Simulation summary

Calculations on a Zn atom (bonded to 4 O; 3.86 Å from the defect) at an O vacancy holding one H (charge +1; as H on metal; the missing O was bonded to 4 In; nearest metals In at 2.0 Å, In at 2.2 Å, In at 2.8 Å, In at 3.0 Å and In at 3.6 Å) in amorphous In-Zn oxide (In:Zn = 5:1) with r2SCAN (remark: not checked against measurements; a learned potential made the glass; without the cell's charged background, about 0.2 eV higher per unit of positive charge; with the core hole its sign may differ) yield a Zn 1s BE shift (initial state only) vs. mean Zn BE of the defect-free film of 0.06 eV and an initial-state ΔBE(Zn 1s) vs. the same atom without the defect of 0.04 eV.

With r2SCAN, we obtain for a Zn atom (neighbours O at 1.94, 1.97, 2.07 and 2.42 Å; H at 1.64 Å; nearest metal Zn at 2.93 Å; 1.64 Å from the defect) at an O vacancy holding one H (charge +1; as H on metal; the missing O was bonded to 1 In and 3 Zn; nearest metals Zn at 1.8 Å, In at 2.1 Å, Zn at 2.4 Å, Zn at 2.4 Å and In at 3.6 Å) in amorphous In-Ga-Zn oxide (In:Ga:Zn = 5:1:6) (remark: not checked against measurements; a learned potential made the glass; without the cell's charged background, about 0.2 eV higher per unit of positive charge; with the core hole its sign may differ) a Zn 1s BE shift (initial state only) vs. mean Zn BE of the defect-free film of 0.36 eV and an initial-state ΔBE(Zn 1s) vs. the same atom without the defect of 0.70 eV.

Calculations on a Zn atom (bonded to 4 O; 3.37 Å from the defect) at interstitial H (charge -1; as H on metal; nearest metals Zn at 1.7 Å, Zn at 1.7 Å, In at 2.8 Å, Ga at 3.0 Å and Zn at 3.4 Å) in amorphous In-Ga-Zn-O (In:Ga:Zn = 1:1:4) with r2SCAN (remark: not checked against measurements; a learned potential made the glass; usually not the lowest form at this charge; without the cell's charged background, about 0.2 eV higher per unit of positive charge; with the core hole its sign may differ) yield a Zn 1s BE shift (initial state only) vs. mean Zn BE of the defect-free film of -0.19 eV and an initial-state ΔBE(Zn 1s) vs. the same atom without the defect of 0.00 eV.

Calculations on a Zn atom (bonded to 4 O; 3.89 Å from the defect) at an O vacancy holding one H (charge +1; as H on metal; the missing O was bonded to 3 In and 1 Zn; nearest metals Zn at 1.8 Å, In at 2.1 Å, In at 2.3 Å, In at 2.6 Å and In at 3.4 Å) in In-Zn-O in the amorphous phase (In:Zn at. ratio 2:1) with r2SCAN (remark: not checked against measurements; a learned potential made the glass; without the cell's charged background, about 0.2 eV higher per unit of positive charge; with the core hole its sign may differ) yield a Zn 1s BE shift (initial state only) vs. mean Zn BE of the defect-free film of 0.31 eV and an initial-state ΔBE(Zn 1s) vs. the same atom without the defect of -0.02 eV.